DFT results

1. bare GaN(10-10), ordered monolayer of the thiol C6H5F9S (R-SH → RS* + H*, R = 1H,1H,2H,2H-perfluorohexyl, H* on a surface anion), 3.04 molecules per nm², 1 per cell: BEEF-vdW on rev-vdW-DF2 geometries (remark: not checked against measurements) grafting energy per molecule from the vapour onto the ungrafted surface (favourable when negative) -3.05 eV
2. bare Ni(111) surface, ordered monolayer of the alcohol C4H10O (R-OH → RO* + ½ H2, R = butyl), 3.85 molecules per nm², 1 per cell: BEEF-vdW on rev-vdW-DF2 geometries (remark: not checked against measurements) grafting energy per molecule from the vapour onto the ungrafted surface (favourable when negative) -0.36 eV, substrate workfunction (WF) before SAM deposition 5.28 eV